Calculated properties

PBEsol run on Mo2 Pd1 Pt7 W2 [#25] finished: volume = 14.9 Å3/atom
r²SCAN+D3(BJ) run on Br1 Hg1 I1 [#36], at 1 GPa finished: volume = 33.8 Å3/atom
MACE-MPA-0 (machine-learned potential) run on Bi2 Cu3 K1 Rb2 [#166] finished: volume = 32.5 Å3/atom
PBEsol run on C5 Cr1 Mo2 Zr2 [#160], -1% uniaxial strain along [0001] finished: volume = 10.7 Å3/atom
PBEsol run on Hf4AuZnC2 [P-6m2] finished: volume = 15.9 Å3/atom
PET-OMAD-S (machine-learned potential) run on Al3 Ni1 [#47] finished: volume = 13.8 Å3/atom
PET-OMat-S (machine-learned potential) run on LaPd4Al3 [C2/m] finished: volume = 18.0 Å3/atom
SevenNet-0 (machine-learned potential) run on Ga3 Hf2 Si1 [#70] finished: volume = 17.5 Å3/atom